[HSE06 on r²SCAN geometries] wz-CdS (P6_3mc) with Al substituting on 6.25% of the Cd sites, 1.2×10²¹ cm⁻³, periodic array of neutral dopants, at the undoped r2SCAN+rVV10 lattice, no spin-orbit coupling (remark: this method missed its lab check): theoretical E_g(doped) − E_g(undoped), taken between host-like band edges = -0.195 eV
[TASK on r²SCAN geometries] anatase TiO₂ (I41/amd) containing 1.8×10²¹ cm⁻³ substitutional Si on Ti sites (6.25% site fraction), periodic array of neutral dopants, at the undoped r2SCAN lattice, no spin-orbit coupling (remark: the same calculation in HSE06 missed its lab check; other states lie between the host-like edges): theoretical E_g(doped) − E_g(undoped), taken between host-like band edges = 0.008 eV